Computed values

[r2SCAN+U] Mn4BaO5 (Immm): total magnetic moment per atom = 0.00 μ_B/atom
[r2SCAN meta-GGA] Hf3Ta2CP3 (P63/mcm): ΔH_f = -0.99 eV/atom
[r2SCAN meta-GGA] Os4ThBaP4 (P4/mmm): density = 11.11 g/cm³, energy of cohesion = 6.18 eV/atom, electronic density of states at the Fermi level N(E_F) = 0.67 per eV per atom
[r2SCAN+U] chromium ferrite (Fe2CrO4) (Imma): density = 5.02 g/cm³
[r2SCAN meta-GGA] OsLaNaH6 (F-43m): total magnetic moment per atom = 0.00 μ_B/atom
[r2SCAN meta-GGA] MnNi3C (Pm-3m): ΔH_f = -0.03 eV/atom
[r2SCAN+rVV10] Sn2P2S6 (P1): total magnetic moment per atom = 0.00 μ_B/atom
[HSE06 hybrid DFT] MnBeKF6 (C2/c): V/N = 14.2 A^3/atom
[DFT (PBE)] AlPt2Tb (R-3m): density = 13.13 g/cm³, electronic density of states at the Fermi level N(E_F) = 0.32 per eV per atom
[r2SCAN meta-GGA] In2ZnAg2S5 (Cm): relative mass loss Δm/m_0 for the first S removal step = 3.8 %
[HSE06 hybrid DFT] monoclinic perovskite NiPrO3: density = 7.36 g/cm³
[r2SCAN+rVV10] CsInBiSb (Cmmm): total magnetic moment per atom = 0.00 μ_B/atom
[r2SCAN meta-GGA] ScCr2Al4 (I4/mmm): ΔH_f = -0.29 eV/atom
[r2SCAN meta-GGA] NiCo2YB2 (Cmmm), no spin: ΔH_f = -0.43 eV/atom
[r2SCAN meta-GGA] Y2Pt (Pnma): ΔH_f = -1.00 eV/atom
[r2SCAN+U] Na5Fe4O22P5 (C2): V/N = 13.4 A^3/atom